Computed values

Compound  Space group  Method  Density of electronic states g(E) within roughly 0.2 eV on either side of the Fermi level [states/eV per atom]
tetragonal Ca₅PdCu₄  P4/mmm, tetragonal  hybrid DFT (HSE06)  0.495